When Ge2COS (space group No. 9) (-0.75% biaxial strain in the (001) plane) is calculated with PBE, the conduction-band effective mass is 0.37 mₑ.

We ran PBEsol on a 2D sheet of InI (+1.6% biaxial strain in its plane) and found that its conduction-band effective mass is 0.22 mₑ.

We ran r2SCAN on BaSrTi2O6 (space group No. 8) (+1.5% shear strain between [100] and [010]) and found that its conduction-band effective mass is 0.71 mₑ.

We ran PBEsol on KNa2SbI6 (space group P4/m) (remark: doubtful: the gap is so narrow that the bands may be inverted) and found that its conduction-band effective mass is 0.11 mₑ.

When PbCaZrTiO6 (space group No. 216) is calculated with r2SCAN, the conduction-band effective mass is 0.72 mₑ.

When CdSn2ZnO4 (space group No. 107) (on the lattice of MgSn2ZnO4) is calculated with PBE+D3(BJ), the conduction-band effective mass is 0.45 mₑ.

When InTaN2O (space group No. 12) (at 3 GPa) is calculated with PBEsol (remark: doubtful), the conduction-band effective mass is 0.37 mₑ.

We ran PBEsol on Cs3BiSbBr9 (space group No. 156) and found that its conduction-band effective mass is 0.36 mₑ.

We ran PBE on Al2TeO6 (space group Cmmm) and found that its conduction-band effective mass is 0.28 mₑ.

When AlSb (-3% biaxial strain in the (001) plane) is calculated with LDA, the conduction-band effective mass is 0.30 mₑ. In experiments on unstrained AlSb (zincblende, F-43m), the electron mass is 0.39 m_e (X minimum).

We ran PBE on Sc2InN3 (space group No. 71) (-3% uniaxial strain along [010], other dimensions held) and found that its conduction-band effective mass is 0.42 mₑ.

We ran r2SCAN+D3(BJ) on GaB5N6 (space group No. 189) (-2.4% biaxial strain in the (11-20) plane) and found that its conduction-band effective mass is 0.69 mₑ.